- Li migration along the Σ5 (210)[001] symmetric tilt grain boundary in fcc Rh: r²SCAN (remark: this method missed its lab check) energy of the substitutional Li above the most stable state of Li there 0.01 eV, energy of the pair of substitutional Li and a vacancy on Rh sites above the most stable state of Li there 0.83 eV, energy of the Li interstitial or interstitialcy above the most stable state of Li there 0.00 eV